Simulation summary

| crystal | symmetry | system | theory | remark | result |
|---|---|---|---|---|---|
| KCo₂O₄ | Pmmn | - | r2SCAN+U | - | net moment 0.0 μB/atom |
| Mg₁₁Zn₄TiS₁₆ | I-42m | H interstitial | r2SCAN | - | binding energy of one added H atom 0.07 eV; volume that one added H atom takes up -3.4 Å³; change of the cell's net moment with one H atom added -1 μB |
| CoNiSi | Pnma | - | r2SCAN | - | computed band gap 0.0 eV |
| Pb₆Zr₁₅N₁₀ (0001) | P-3m1 | - | r2SCAN | - | adsorption energy of whole H2O in r2SCAN -0.10 eV |
| V₃Ga₂N₂ | P-6m2 | neutral missing Ga atom | r2SCAN | - | change of the net moment by a vacancy 1.14 μB |
| HgBe₃Te₄ | P-4m2 | - | r2SCAN+rVV10 | - | energy of formation -0.3 eV/atom |
| CsLaMgTe₂S | Cmc2₁ | - | HSE06 | - | energy of formation -1.6 eV/atom |
| CsCuHfTe₃ | Cmcm | - | r2SCAN+rVV10 | - | energy of formation -0.9 eV/atom |
| CaYSi2Te6 | P21 | (110) surface | r2SCAN+rVV10 | - | surface energy 0.4 J/m2 |
| Mg₄Sn₁₁Te₁₆ | P4/mmm | - | r2SCAN+rVV10 | - | energy of formation -0.4 eV/atom |
| SrBiSe2 | P4/mmm | - | r2SCAN+rVV10 | - | net moment 0.0 μB/atom |
| ZnBe₃Te₄ (11-20) | P3m1 | - | r2SCAN+rVV10 | - | ionization energy 5.4 eV |
| B2 ScRu (210) | - | - | r2SCAN | - | surface energy 2.2 J/m2 |
| Rb₃Sc₈S₁₂ | P-3m1 | - | r2SCAN+rVV10 | - | computed band gap 0.0 eV |
| ZnMo₂O₄ | Fd-3m | - | HSE06 | - | volume 12 Å³/atom |
| Pt3Ru2IrO12 | Cmmm | - | r2SCAN | the magnetic order is undecided | net moment 0.0 μB/atom |
| TlVSiO5 | P3121 | - | r2SCAN+rVV10, with faces that a learned potential relaxed and DFT didn't | - | formation energy of a 5 nm particle, from slabs that a learned potential relaxed and DFT didn't -2.350 eV per atom |
| Ni9Pd4SiTe25 | P3 | - | r2SCAN | - | density 7.45 g/cm³; energy above competing phases 34 meV/atom; cohesive energy 3.30 eV/atom; states at Fermi level 0.44 per eV per atom |
| ZrTaS | P4/nmm | - | r2SCAN | - | energy of formation -1.1 eV/atom |
| YThSi2 | C2/c | (22-1) surface | r2SCAN | - | surface energy 1.1 J/m2 |
| GaVI2Cl | Cmcm | - | a learned potential, on a structure that the potential relaxed and DFT didn't | - | volume by a learned potential, on a structure that it relaxed and DFT didn't 28.45 Å³ per atom; formation energy by a learned potential, on a structure that it relaxed and DFT didn't -0.788 eV per atom; energy above rivals by a learned potential, on a structure that it relaxed and DFT didn't 93 meV per atom |
| zircon-type yttrium orthovanadate | - | neutral missing vanadium atom | r2SCAN | - | change of the net moment by a vacancy 1 μB |
| K₂AgCu₂SeS₂ | Cmcm | - | HSE06 | - | computed band gap 0.0 eV |
| Ca3MgTe4 | R-3m | - | DD-RSH-CAM with spin-orbit coupling | - | computed excess of the least direct gap over the band gap by DD-RSH-CAM 0.99 eV |